DFT results

Within optB86b-vdW on r²SCAN geometries, Fe impurity in OsAl (#221) (chemical potentials bounded by the elemental phases or spontaneous vacancy formation, competing compounds not considered) (remark: the same calculation in r2SCAN missed its lab check; this route is in doubt) is found to have an equilibrium activation energy for diffusion by the Os vacancy mechanism, relative to its most stable site (Os-rich limit) of 4.06 eV and an Al-rich equilibrium activation enthalpy of diffusion via V_Os, with its most stable site as the zero of energy of 3.22 eV.